DFT results

## melt-quenched amorphous hafnium yttrium tantalum lanthanum oxide (Hf0.4Y0.28Ta0.27La0.05O1.97)
r2SCAN with HSE06's shift results
remark: a learned potential made the glass
theoretical Tauc optical gap: 5.03 eV
index of refraction (n) for 633 nm light: 2.080

## melt-quenched amorphous tantalum lanthanum germanium oxide (Ta0.59La0.33Ge0.08O2.13)
r2SCAN with HSE06's shift results
remark: a learned potential made the glass
theoretical Tauc optical gap: 4.99 eV
index of refraction (n) for 633 nm light: 2.029

## melt-quenched amorphous SiAlON (36.8 at.% Si, 5 at.% Al, 12.2 at.% O and 46 at.% N)
r2SCAN with HSE06's shift results
remark: a learned potential made the glass
theoretical Tauc optical gap: 4.88 eV
index of refraction (n) for 633 nm light: 1.960

## melt-quenched amorphous indium aluminum tungsten oxide (In0.63Al0.32W0.05O1.575)
r2SCAN with HSE06's shift results
remark: a learned potential made the glass
theoretical Tauc optical gap: 3.15 eV
index of refraction (n) for 633 nm light: 1.994

## melt-quenched amorphous aluminum phosphorus boron silicon oxide (Al0.61P0.17B0.14Si0.08O1.71)
r2SCAN with HSE06's shift results
remark: a learned potential made the glass
theoretical Tauc optical gap: 6.61 eV
index of refraction (n) for 633 nm light: 1.602

## melt-quenched amorphous aluminum boron silicon oxide (Al0.38B0.37Si0.25O1.625)
r2SCAN with HSE06's shift results
remark: a learned potential made the glass
theoretical Tauc optical gap: 6.74 eV
index of refraction (n) for 633 nm light: 1.538

## melt-quenched amorphous SiCaON (32.5 at.% Si, 9.2 at.% Ca, 26.8 at.% O and 31.5 at.% N)
r2SCAN with HSE06's shift results
remark: a learned potential made the glass
theoretical Tauc optical gap: 5.05 eV
index of refraction (n) for 633 nm light: 1.824

## melt-quenched amorphous hafnium zirconium tantalum oxide (Hf0.4Zr0.33Ta0.27O2.135)
r2SCAN with HSE06's shift results
remark: a learned potential made the glass
theoretical Tauc optical gap: 4.88 eV
index of refraction (n) for 633 nm light: 2.156